According to PET-MAD-S 1.6 (machine-learned potential), RbLi2SbBr6 (R-3) has a GH of 6.57 GPa, a modulus of elasticity (Hill average) of 16.98 GPa, an elastic tensor component C11 of 28.73 GPa, an elastic tensor component C12 of 9.67 GPa, an elastic tensor component C13 of 7.28 GPa and an elastic tensor component C33 of 19.15 GPa. According to MACE-MPA-0 (machine-learned potential), YRu2AlSi (I4mm) has a GH of 52.73 GPa, a modulus of elasticity (Hill average) of 138.3 GPa, an elastic tensor component C11 of 199.6 GPa, an elastic tensor component C12 of 108.0 GPa, an elastic tensor component C13 of 79.77 GPa and an elastic tensor component C33 of 175.3 GPa.